First-principles data

r2SCAN predicts that ordered In0.5Ga0.5N (I-42d, No. 122) has a mean force-constant self-term for In of 248 N/m, a mean force-constant self-term for Ga of 276 N/m and a mean force-constant self-term for N of 262 N/m. r2SCAN gives RhGeS (P2_1, No. 4) a high-frequency dielectric constant of 20.8, an ionic part of the relative permittivity of 7.04, a refractive index of 4.56, a linear birefringence of 0.123, a below-gap reflectance of 0.410 and an optical polarizability of 10.2 Å³ per formula unit. r2SCAN predicts that Ba4InSbO8 (Cmmm) has a r.m.s. amplitude of vibration of antimony parallel to the a axis at 298 K of 0.056 Å, a r.m.s. amplitude of vibration of antimony parallel to the b axis at 298 K of 0.064 Å, a Sb c-axis RMS displacement at 298 K of 0.056 Å, a r.m.s. amplitude of vibration of oxygen parallel to the a axis at 298 K of 0.101 Å, a r.m.s. amplitude of vibration of oxygen parallel to the b axis at 298 K of 0.095 Å and an O c-axis RMS displacement at 298 K of 0.103 Å. r2SCAN gives inverse spinel SnMg2O4 (Imma, No. 74) a phonon free energy at 50 K of 72 meV/atom, a phonon free energy at 100 K of 71 meV/atom, a phonon free energy at 200 K of 65 meV/atom, a phonon free energy at 298 K of 53 meV/atom, a phonon free energy at 600 K of -21 meV/atom and a phonon free energy at 1000 K of -174 meV/atom. r2SCAN predicts that RbEuS2O8 (C2/c, No. 15) (temperature: 600 K) has a median velocity of phonons carrying heat along the worst-conducting direction of 1.2 km s⁻¹ and a median τph (heat carriers, lowest-κ direction) of 3.5 ps. r2SCAN predicts that In3SbO7 (Cmcm, No. 63) has a V/N of 12.2 A^3/atom. r2SCAN gives CsClO3 (R3m) (remark: signs depend on the cell's orientation) an ionic part of the EO coefficient r51 of 1.44 pm/V, an ionic part of the EO coefficient r13 of 1.31 pm/V, an ionic part of the EO coefficient r22 of -0.98 pm/V and an ionic part of the EO coefficient r33 of -0.12 pm/V. r2SCAN gives Nb2Ca2O7 (P2_1, No. 4) (temperature: 300 K) a cutoff frequency for 50% of the phonon heat transport of 58 cm^-1 and a cutoff frequency for 90% of the phonon heat transport of 206 cm^-1.